{"compound": "Ti adatom at a close-packed Pt(100) step", "method": "r2SCAN+rVV10", "remark": "the adatom is metastable, as it's lower once it enters or rearranges the surface", "distance to the closest Pt atom at the foot of the step [angstrom]": 2.45, "Bader net atomic charge at the bottom of the step [e]": 1.57, "absolute Hirshfeld spin moment at the foot of the step [μ_B]": 0.00}